[MACE-MPA-0 (machine-learned potential)] HgPt₃Al₈ (Pm3̄m): energy of formation = -0.7 eV/atom
[r2SCAN+D3(BJ)] BiSbTe₃ (P2/m): lattice constant a = 7.522 Å, lattice constant b = 4.332 Å, lattice constant c = 10.71 Å, density = 6.987 g/cm³, mean distance to the nearest neighbour = 3.046 Å, β of the conventional cell = 103.6 °
[vdW-DF2] Ca2LaTaO6 (C2/m): energy of formation = -3.5 eV/atom
[MS-PBEl] La2SbSe (C2/m): volume = 32 Å³/atom
[PBEsol] L12 TiPt₃ (Pm3̄m), under uniaxial strain of -1% in the [111] direction: lowest optical phonon at the zone centre (negative if imaginary) = 104.0 cm⁻¹
[SevenNet-0 (machine-learned potential)] CaAl2O4 (P21/m), -0.8% biaxial strain in the (001) plane: energy relative to the unstrained cell = 1.476 meV/atom, mean in-plane stress, positive in tension = -2.795 GPa
[MACE-MPA-0 (machine-learned potential)] CaMgTl₂Cl₆ (R3̄): volume = 28 Å³/atom
[HSE06] LiSi₂As₃ (Imm2): calculated band gap = 0.7 eV
[r2SCAN+rVV10] GeSe2 (I4/mcm), on the lattice of PbSe2: density of states within about 0.2 eV of the Fermi level = 0.069 states/eV per atom
[LAK] ordered Mg₀.₅Zn₀.₅Se (P3m1): volume = 25 Å³/atom
[HSE06] Zr4CN2 (I-4m2): energy of formation = -1.4 eV/atom
[HSE06] CaRuO4 (I41/a), +1% biaxial strain in the (001) plane, other dimensions held: calculated smallest direct gap = 2.235 eV, largest spin moment on one atom = 0.949 μB, energy relative to the unstrained cell = 1.585 meV/atom, mean in-plane stress, positive in tension = 1.898 GPa
[PBEsol] TaRu₂ (P6̄m2): elastic constant C33 = 513.9 GPa, elastic constant C44 = 33.31 GPa, Drude plasma energy (mean over directions) = 5.718 eV, Drude plasma energy (in the basal plane) = 6.498 eV, Drude plasma energy (along c) = 3.694 eV, resistivity times mean free path, ρλ (mean over directions) = 7.909 10⁻¹⁶ Ω m²
[AM05] Ti₃RuZn₂ (P4/mmm): density of states within about 0.4 eV of the Fermi level = 0.620 states/eV per atom
[rSCAN] Ba2HfPdO6 (Fm-3m) (remark: doubtful): mean electron mass = 0.42 m_e
[PET-OMAD-S (machine-learned potential)] Sr₂CaBN₃ (P4/mmm): energy of formation = -1.1 eV/atom
[PBEsol] BeZn2Te3 (P3m1), at 2 GPa: lowest optical phonon at the zone centre (negative if imaginary) = 34.00 cm⁻¹
[PBEsol] Al₆Si₅ (R3̄c), -2.4% biaxial strain parallel to (0001): lowest optical phonon at the zone centre (negative if imaginary) = 51.36 cm⁻¹
[HISS] HfMoPt₄ (Pmmm): calculated band gap = 0.0 eV
[PET-MAD-S 1.6 (machine-learned potential)] Zn₄Al (C2/m): bulk modulus = 71 GPa
[MACE-MPA-0 (machine-learned potential)] Y3CoNi2 (P4/mmm): shear modulus (Hill average) = 34.86 GPa, Young's modulus (Hill average) = 91.72 GPa, elastic constant C11 = 146.6 GPa, elastic constant C12 = 48.78 GPa, elastic constant C13 = 49.99 GPa, elastic constant C33 = 154.7 GPa
[LDA] NiCoO₂ (R3̄m), +3.6% biaxial strain parallel to (0001): density of states within about 0.2 eV of the Fermi level = 0.538 states/eV per atom, mean Fermi velocity = 2.023 10⁵ m/s, energy relative to the unstrained cell = 22.94 meV/atom, mean in-plane stress, positive in tension = 10.71 GPa
[r2SCAN] PbZn₃Hg₂S₅Se (Cm) (remark: without LO-TO splitting): top optical phonon = 334 cm-1
[r2SCAN] Li2WOF5 (Cm): density of states within about 0.2 eV of the Fermi level = 0.587 states/eV per atom
[MS0] Ba₂ZrGeO₆ (P4/mmm) (remark: doubtful): hole mass (harmonic mean over directions) = 1.331 m_e
[LDA] W₂RhC (P6₃/mmc): energy of formation = 0.0 eV/atom
[SevenNet-l3i5 (machine-learned potential)] CaAl₂Te₄ (P4/nbm): shear modulus (Hill average) = 12.16 GPa, Young's modulus (Hill average) = 31.60 GPa, elastic constant C11 = 31.19 GPa, elastic constant C12 = 23.78 GPa, elastic constant C13 = 15.33 GPa, elastic constant C33 = 73.71 GPa
[r2SCAN] AlRh2NiC (P4/mmm): energy of formation = -0.3 eV/atom
[HSE06] chalcopyrite CuGaSe₂: calculated smallest direct gap = 1.365 eV; vs observed: band gap 1.6 eV
[rVV10] MnTeF (P3m1) (remark: not the ground state): density of states within about 0.2 eV of the Fermi level = 0.376 states/eV per atom, mean Fermi velocity = 4.133 10⁵ m/s, spin polarisation near the Fermi level = 58.75 %, shear modulus (Hill average) = 7.38 GPa, Young's modulus (Hill average) = 20.68 GPa, elastic constant C11 = 70.72 GPa
[PET-MAD-S 1.6 (machine-learned potential)] ZnHg2Te3 (I-4m2): volume = 33 Å³/atom
[HSE06] CaAl2Si2-type BaMg2As2 (P-3m1) (remark: doubtful: it includes the strain energy of another functional's geometry): energy of formation = -1.1 eV/atom